Computed values

Crystal & Space group & Theory & Bulk modulus B$_{0}$ [GPa] \\
\hline
AlHf$_{2}$C MAX phase & - & DFT (r2SCAN) & 145 \\
CrFe4Rh & F-43m & DFT (r2SCAN) & 162 \\
Co$_{2}$Fe$_{3}$Y & P6/mmm & DFT (r2SCAN) & 137 \\
Sn$_{3}$Sr$_{2}$Ge & Pmm2 & DFT (r2SCAN) & 37 \\
Rh$_{3}$NiGe$_{4}$ & Pm & DFT (r2SCAN) & 168 \\
SnZn$_{2}$Au$_{4}$Mg & R$\bar{3}$m & DFT (r2SCAN) & 81 \\
CrVO4-type VPO4 & Cmcm & r²SCAN+U & 119 \\
PdCaAs$_{2}$ & Cmcm & DFT (r2SCAN) & 79 \\
PdY$_{2}$SrO$_{6}$ & P2$_{1}$/c & DFT (r2SCAN) & 117 \\
La2Ni2GeSi & P-6m2 & DFT (r2SCAN) & 94 \\
Mo3Cr3Ga2 & R32 & DFT (r2SCAN) & 164 \\
Sn$_{2}$Al$_{3}$AgCa$_{3}$ & P$\bar{6}$2m & DFT (r2SCAN) & 56 \\
Cd$_{5}$Rh$_{2}$ & Pbam & DFT (r2SCAN) & 104 \\
In$_{3}$AuPtSc$_{3}$ & P$\bar{6}$ & DFT (r2SCAN) & 94 \\
Al$_{4}$AgPd$_{3}$La$_{2}$ & P$\bar{4}$m2 & DFT (r2SCAN) & 99 \\
CrGa$_{2}$S$_{4}$ & P$\bar{1}$ & r²SCAN+rVV10 & 41 \\